tetragonal BeCdGe2As4 (I-42m)
functional: DFT-r2SCAN
formation energy from the elements: -0.15 eV/atom

hexagonal LaPtGe (P63/mmc)
functional: TM
density of electronic states g(E) within roughly 0.2 eV on either side of the Fermi level: 0.941 states/eV per atom

tetragonal Y2AsSb (P4/mmm)
functional: DFT-PBEsol
density of electronic states g(E) within roughly 0.2 eV on either side of the Fermi level: 0.118 states/eV per atom

tetragonal MgAu5Ag2 (I4/mmm)
functional: DFT-PBEsol
K_0: 142 GPa

RuCo3Ni4Ge4 (P3m1)
functional: DFT-r2SCAN
volume: 11.9 Å³/atom

C6H6Ga2F2O4 (P-1)
functional: rVV10
remark: without LO-TO splitting
highest-frequency Γ mode without LO–TO splitting: 3334 cm-1

SnMoS4, atomically thin sheet, in-plane strain: +0.8%, biaxial
functional: HSE12s
E_vac − E_VBM: 6.16 eV

tetragonal VRuPd2 (P4/mmm)
functional: PBEsol+DMFT
highest long-lived on-site d-electron moment in the paramagnetic (PM) phase: 0.262 Bohr magnetons
largest instantaneous d-electron local moment: 1.916 Bohr magnetons
m*/m_band: 1.249

cubic He (Fm-3m), P = 4 GPa
functional: r²SCAN+rVV10
volume: 8.3 Å³/atom

cubic Ni3AuS (Pm-3m)
functional: WC
computed band gap E_g: 0.00 eV

LaRh2O6 (P-31m), +1.2% biaxial strain in the (10-10) plane
functional: DFT-HSE06
maximum site-projected spin moment: 0.786 Bohr magnetons

tetragonal Pb4GeSTe4 (I4mm)
functional: HSE12
computed band gap E_g: 0.83 eV

rhombohedral Cd2GaBiO6 (R3)
functional: MACE-MPA-0 (machine-learned potential)
modulus of rigidity (Hill average): 49.98 GPa
aggregate Young's modulus Y (VRH): 133.6 GPa
second-order elastic constant C11: 243.6 GPa
second-order elastic constant C12: 129.5 GPa
second-order elastic constant C13: 91.51 GPa
second-order elastic constant C33: 161.6 GPa

orthorhombic CdPI (Cmcm)
functional: rVV10
density of electronic states g(E) within roughly 0.2 eV on either side of the Fermi level: 0.176 states/eV per atom
modulus of rigidity (Hill average): 8.35 GPa
aggregate Young's modulus Y (VRH): 22.62 GPa
Poisson's ratio (Voigt–Reuss–Hill average): 0.354

tetragonal Ru3Pt2NiAl2 (P4/mmm), strained +1.8% in shear between [001] and [110]
functional: LAK
density of electronic states g(E) within roughly 0.2 eV on either side of the Fermi level: 0.929 states/eV per atom

monoclinic Y6AsP4Bi (C2/m)
functional: DFT-r2SCAN
min. Y–1NN distance: 2.793 angstrom
longest center-to-vertex distance in the Y coordination polyhedron: 3.041 angstrom